Computed values

r2SCAN predicts that La_Al near the a-Al2O3/a-InGaZnO4 interface (in the amorphous Al2O3, 1.1 Å away from interface 1) (remark: one site in one model; shallow levels aren't counted; includes a wider rearrangement of the stack) has a Fermi-level-independent charge state in the band gap of amorphous InGaZnO4 of 0.00 e. TASK gives Ge_Ga near the a-HfO2/a-InGaZnO4 interface (in the amorphous InGaZnO4, 2.9 Å away from interface 1) (remark: one site in one model; shallow levels aren't counted) a Fermi-level-independent charge state in the band gap of amorphous InGaZnO4 of 1 e.